crystal	space group	system	functional	tensile surface stress averaged over directions [N/m]
marcasite-type FeP₂	-	(110) face, top layer P, then P and 2 Fe	r²SCAN	2.9
GeV₄S₈	I4̄m2, #119	(001) face, top layer 4 S, then 2 V	r²SCAN	0.7
W2O2(PO4)(P2O7)	P-1	(001) surface, ending in O over O and WO2	r²SCAN+U	-0.5
Tl₂MnF₅·H₂O	Cmcm, #63	(110) face, top layer half a plane of Tl, then O	r²SCAN+U+rVV10	0.3